## cubic Y₂O₃, complex of Ge substituting for Y and N substituting for O, charge +1, spin 1/2, on the Y site with 6 O at a mean 2.28 Å, about C1 symmetry, nucleus: Y with 5 O at 2.18 to 2.34 Å and 1 N at 2.61 Å, 2.61 Å from the atom with the most spin
HSE06 results
remark: the isotropic part lacks core polarization
isotropic HFCC of ⁸⁹Y: -3.33 MHz
⁸⁹Y dipolar hyperfine coupling constant T (A∥ = A_iso + 2T): -2.50 MHz

## HfZrO₄ (space group Pc, No. 7), Y substituting for Hf, polar orthorhombic phase, Hf and Zr in alternate (001) planes, charge 0, spin 1/2, about C1 symmetry, nucleus: Y with 7 O at 2.15 to 2.43 Å, part of the defect, 4.66 Å from the atom with the most spin
DD-PBE0 on HSE06 geometries results
remark: a lower, rearranged state exists; the defect's images may have set the spin's place; the isotropic part lacks core polarization
isotropic HFCC of ⁸⁹Y: -2.78 MHz
⁸⁹Y dipolar hyperfine coupling constant T (A∥ = A_iso + 2T): -1.50 MHz